Li2MnF5 (C2/c) by r²SCAN+U → elastic modulus c44 32.1 GPa, elastic modulus c55 30.6 GPa, elastic modulus c66 23.9 GPa, elastic modulus c15 9.0 GPa, elastic modulus c25 3.2 GPa, elastic modulus c35 -12.3 GPa